Computed values

[r2SCAN] inverse perovskite Ti3InN, +4.5% uniaxial deformation along [001] (remark: doubtful): energy relative to the unstrained structure = -4.245 meV atom⁻¹
[r2SCAN+D3(BJ)] hafnium tantalum molybdenum oxide HfTa2MoO6 (No. 146): density of states within about 0.2 eV of the Fermi energy = 0.120 states/eV per atom, spin polarization near the Fermi level = 42.08 %, largest single-site spin moment (m_max) = 0.702 μB
[HSE06] In3GaSbAs3 (Amm2): average volume per atom = 29 Å³ per atom
[PET-OMat-S+D3(BJ) (machine-learned potential)] Bi2S2ICl (Pm): highest Gamma-point phonon wavenumber of the calculated cell = 254.3 1/cm, excess enthalpy over a mechanical mixture of P3m1 BiSCl and P3m1 BiSI = 4.015 meV atom⁻¹
[WC] KSrBiI6 (P312): calculated Eg = 2.6 eV
[DD-r2SCANH] LiYSSe (R3m): calculated direct band gap = 4.318 eV
[r2SCAN-L] Ga4AlN4As (I-4m2), at 5 GPa: average volume per atom = 13 Å³ per atom
[optPBE-vdW] ordered Mg0.5Zn0.5Se0.75Te0.25 (No. 8): calculated Eg = 1.5 eV
[r2SCAN] ordered Mg0.25Zn0.75ZrRh (No. 107), under uniaxial strain of -2.4% in the [001] direction, other dimensions fixed: density of states within about 0.4 eV of the Fermi energy = 0.568 states/eV per atom, energy relative to the unstrained structure = 6.341 meV atom⁻¹, σ (uniaxial, tension positive) = -5.285 GPa
[HSE06] PbSi3C3Sn (No. 6), under biaxial strain of -2% in the (001) plane: average volume per atom = 15 Å³ per atom
[r2SCAN+rVV10] r-BN (R3m), +1.5% uniaxial strain along [11-20]: lattice parameter a = 2.505 Å, lattice parameter c = 9.683 Å, D_calc = 2.328 g cm⁻³, average nearest-neighbor distance = 1.445 Å, shortest bond length from B to its first coordination sphere = 1.445 Å, maximum first-shell bond length around boron = 1.457 Å; vs measured: unstrained BN (rhombohedral, R3m): a = 2.504, c = 10.01 Å (hexagonal axes), density 2.25 g/cm³
[MACE-MPA-0 (machine-learned potential)] intermetallic Sc8Zr2LiZn (No. 139): compression modulus = 50 GPa
[HSE06+D3(BJ)] HfW3S6Te2 (No. 156): ΔHf = -0.9 eV per atom
[HSE06] CrC (Fm-3m), +1.6% biaxial strain in the (110) plane, other dimensions held: calculated Eg = 0.0 eV
[DD-r2SCANH] wurtzite MgSe (No. 186), under biaxial strain of +1.2% in the (11-20) plane: calculated Eg = 4.4 eV; vs measured: unstrained MgSe (zinc blende, F-43m): band gap 4.05 eV (300 K)
[vdW-DF3-opt1] LaBi2O4Br (No. 123), -0.8% uniaxial deformation along [100]: average volume per atom = 18 Å³ per atom
[HSE06] PbSiAs2 (No. 122): calculated Eg = 0.3 eV
[r2SCAN+rVV10] Sn3GeO4 (Pm): average volume per atom = 19 Å³ per atom
[r2SCAN] lanthanum indium germanide LaInGe2 (No. 164): average volume per atom = 25 Å³ per atom
[PBEsol] TiAl2 (Cmcm), on the lattice of MoAl2: density of states within about 0.2 eV of the Fermi energy = 0.639 states/eV per atom
[LDA] thallium indium palladium fluoride TlInPd2F6 (No. 225): polycrystalline shear modulus in the Voigt-Reuss-Hill approximation = 20.18 GPa, Young's modulus (Voigt–Reuss–Hill average) = 56.87 GPa, highest Gamma-point phonon wavenumber of the calculated cell = 513.0 1/cm, excess enthalpy over a mechanical mixture of Pm-3m TlPdF3 and Pm-3m InPdF3 = -0.129 meV atom⁻¹, VRH Poisson's ratio = 0.409, isotropic aggregate VP = 4.221 km/s
[MACE-MPA-0 (machine-learned potential)] ordered Rb0.5K1.5In2PbSn (No. 107): average volume per atom = 36 Å³ per atom
[AM05+SOC] intermetallic RuAl2 (No. 139), under uniaxial strain of +2.25% in the [001] direction, other dimensions fixed (remark: without LO-TO splitting): top zone-centre optical mode = 435 1/cm
[r2SCAN] rubidium sodium lithium hydride RbNaLiH3 (No. 44) (remark: doubtful: the cell and its end members may not have kept one structure): excess enthalpy over a mechanical mixture of Immm RbNa2H3 and Immm RbLi2H3 = 15.69 meV atom⁻¹